With r2SCAN+rVV10, we obtain for FGaO4S [C2/c, no. 15] a density-of-states mass of the electrons of 0.60 mₑ, a density-of-states mass of the holes of 3.60 mₑ, an electrons' least distance to the next band, among the states near their edge of 1.92 eV, an electron mass in the lightest direction of 0.58 mₑ, an electron mass in the heaviest direction of 0.62 mₑ and a distance from the electrons' edge to the other spin's of 0.00 eV. With r²SCAN, we obtain for Hf2MgN4Ti [P-3m1, no. 164] a formation energy of -1.79 eV per atom. Calculations on Nd2O12Te3 [C2/c, no. 15] with HSE06 (remark: 4f levels left out) yield a theoretical band gap of 3.29 eV. Calculations on BiTe15Zr8 [C2/m, no. 12] with r²SCAN yield a volume of 32.1 Å³ per atom.